Calculated properties

We ran r²SCAN on selenium incorporated on the arsenic sublattice in As2 Sr4 Te1 (I4_1/amd, tetragonal) (1 out of 8) and found that its calculated widest DOS gap near the Fermi level EF is 1.427 eV and its calculated E_gap (HOMO-LUMO) is 0.000 eV.